First-principles data

rutile SnO2, O vacancy, charge +1, spin 1/2, about C2v symmetry, nucleus: Sn with 6 O at 2.06 to 2.08 Å, 3.76 Å from the atom with the most spin, mean of 2 alike | r2SCAN on HSE06 geometries (remark: the isotropic part lacks core polarization) | isotropic ¹¹⁹Sn hyperfine coupling constant A_iso: -203 MHz | anisotropic part (A∥ − a)/2 of the ¹¹⁹Sn hyperfine interaction: -0.61 MHz